Calculated properties

bare W(110) versus amorphous SiO2 with 4.1 OH per nm², initial uptake of tricarbonyl(trimethylenemethane)ruthenium after the inhibitor trimethoxy(propyl)silane (100 Pa; a layer with a one-molecule gap in each cell wherever it stays), precursor at 10 Pa | transition-state theory on rev-vdW-DF2//r²SCAN+rVV10 (no better than guessing on published processes) (remark: this method missed its lab check on sticking probabilities; first steps on ideal surfaces, not a film's selectivity; one patch of a glass that a learned potential made; the reference surface relaxed to a lower form; the slab has a lower form; this approach missed its lab check on selectivity) | log10 of the relative uptake rate on W(110) versus SiO2 at 150 °C: 8.7